Simulation summary

compound	symmetry	system	theory	remark	result
AlN	-	C-on-Al substitution, total magnetization (μB): 0 for q = +1, 1 for q = 0	HISS	such values missed their lab check	vertical photoionization energy (electron release from charge 0) 3.79 eV; vertical emission energy if radiative (hole capture at charge 0) 2.83 eV
Si	-	pair made of a C interstitial defect and a substitutional Sn atom, total magnetization (μB): 0 for q = 0, 1 for q = -1	DFT (r2SCAN)	such energies were too low in their lab check	vertical photoionization energy (electron release from charge -1) 0.10 eV; vertical emission energy if radiative (hole capture at charge -1) 0.67 eV
monoclinic HfO2	P21/c	Si on Hf's site next to Si on Hf's site, net spin 1 μB at charge +1 and 0 μB at charge 0	DD-r2SCAN	the host also self-traps holes; such values missed their lab check	vertical photoionization energy (hole release from charge +1) 3.24 eV
InGaZnO4	P2/m	Hf on In's site next to interstitial O, with its cations ordered, on the In site with 6 O neighbours at a mean 2.19 Å, net spin 0 μB at charge +1 and 1 μB at charge 0, in a metastable form at charge +1	HISS	a lower electronic state was found; one charge is never the lowest (negative U); such values missed their lab check	vertical photoionization energy (electron release from charge 0) 4.04 eV